Q: What does r2SCAN give for SnAgF6 in P2_1/c?
A: The maximum local magnetic moment is 0.44 Bohr magnetons, the magnetic polarization J is 0.00 T and the energetic preference for ferromagnetism over the lowest-lying alternative ordering is -74 meV per magnetic atom.

Task: estimate the r²SCAN+U result for double perovskite FeCa2SbO6.
Answer: maximum local magnetic moment 4.02 Bohr magnetons, magnetic polarization J 0.00 T and energetic preference for ferromagnetism over the lowest-lying alternative ordering -23 meV per magnetic atom